[GGA-PBEsol] InAl5N6 (space group P3m1), Mg substituting for Al (site 5 of 5), 6.67% Mg (remark: doubtful): total spin moment m_s of the cell = 0.290 μB, largest local magnetic moment (spin contribution) = 0.039 μB
[GGA-PBEsol] RhCo (space group P-6m2), (11-20) surface, 8.0 Å film: magnetization M = 1.3 μ_B/atom
[EAM (force field)] WMo (space group Cmme), (110) surface, 9.0 Å film: γ_surf = 2.8 J/m^2
[GGA-PBEsol] SiSn (space group P6̄m2, hexagonal): mean atomic volume = 27 A^3/atom
[HSE06@PBE] (001) Ge₂Si₃ surface (space group C2/m, monoclinic), hydrogen-terminated film, 10.6 Å thick: calculated energy band gap = 1.8 eV
[RPBE] HfNi3 (space group P63/mmc), (0001) surface, 10.7 Å film (remark: doubtful): density of states N(E) averaged over approximately E_F ± 0.2 eV = 0.480 states/eV per atom
[PBE+D3(BJ)] orthorhombic lead monoxide, 2D sheet, 2-layer (remark: doubtful): harmonic average of the effective mass of holes over crystal directions = 1.798 m_0
[GGA-PBE] (010) alpha-zirconium monosilicide surface (space group Pnma, orthorhombic), 3.8 Å thin film: E_vac − E_F = 3.9 eV